crystal	system	theory	remark	result
hydroxylated m-HfO₂(-111) slab with 2.3 singly coordinated and 2.3 bridge-bonded OH groups per nm² of surface	C atom (bonded to O and Co) of intact adsorbed CoCp(CO)2, adsorption density 0.76 nm⁻²	r2SCAN+rVV10	a bond of the surface opens	bond distance R(C–O) 1.18 angstrom; bond distance R(C–Co) 1.67 angstrom; height h above the top non-H atom of the adsorbate-free slab 0.9 angstrom
F-transfer step from adsorbed BHF₂ to the Mo(111) surface, BHF₂* → BHF* + F*	-	RPBE//rev-vdW-DF2	not checked against measurements	ΔE_rxn (species adsorbed separately) -0.39 eV